With r²SCAN+rVV10, we obtain for the reaction Hf-O + H2S → Hf-SH + H-O of one molecule with one Hf-O bond in amorphous HfSiO4 (at one 2 Å bond picked for a low transition state, with the attacked Hf bonded to 6 O, and the leaving O to 1 Si and 1 Hf at an angle of 164° to the bond, with the molecule beside it, before it reacts) (remark: a learned potential made the glass; other bonds change too) a Bader charge of the attacked Hf of 2.66 e, a Bader charge of the leaving O of -1.50 e, a Bader charge of the molecule's S of -0.28 e and a Bader charge of the transferred H of 0.08 e.